First-principles data

We ran r2SCAN meta-GGA on BaNd2Sc2O7 (P42/mnm) (at 600 K) and found that its κL,a is 2.4 W/mK, its lattice contribution to the b-axis thermal conductivity is 2.4 W/mK and its lattice thermal conductivity along the c axis is 2.3 W/mK.